First-principles data

According to mTASK, a two-dimensional crystal of InSbS (#12) (4-layer) has an EA of 2.92 eV.